Calculated properties

According to r²SCAN+rVV10, WNb3S7Te (Pm) ((001)-plane biaxial strain: -1.2%) has a volume of 20 Å³/atom.
According to GGA-PBEsol, PbIn2O4 (Fd-3m) has a lowest optical phonon at the zone centre (negative if imaginary) of 85.18 cm⁻¹.
According to HISS+SOC, La4PtSeS2 (Cmmm) (remark: doubtful: it includes the strain energy of another functional's geometry) has an energy relative to the P2/m order of -9.638 meV/atom.
At the SevenNet-0 (machine-learned potential) level, LaPtNi3Pd (Imma) shows a formation energy of -0.5 eV/atom.